Simulation summary

Calculations on a Ga atom (bonded to 4 O; 2.98 Å from the defect) at interstitial H (charge +1; as a hydroxyl; nearest metals Zn at 2.4 Å, Zn at 2.6 Å, In at 2.7 Å, Ga at 3.0 Å and In at 3.0 Å) in a-InGaZnO4 (cooling rate 270 K/ps) with LAK on r2SCAN geometries (remark: such values missed their lab check; a learned potential made the glass; includes a lasting rearrangement of the glass) yield a ⁷¹Ga quadrupole coupling C_Q (eQV_zz/h) of -22.3 MHz.